Computed values

Compound & System & Functional & Remark & Bond length N-C [Å] & Bond length N-Hf [Å] & Height above the adsorbate-free surface's top heavy atom [Å] \\
\hline
α-cristobalite SiO$_{2}$(101) surface with 4.9 single silanol groups per nm² & N atom (in C9H24HfN3O3; bonded to 2 C and Hf; one of 3 alike) of the adsorbed product of the step O-Hf(NEtMe)3* + O3 → O-Hf(NEtMe)2(NMeCHMe-OOOH)* (earlier: Hf(NEtMe)4 binds at O-H and loses NEtMe as HNEtMe), surface concentration Γ = 0.61 nm⁻² & r2SCAN+rVV10 & the product may have lower forms & 1.45 & 2.04 & 2.4 \\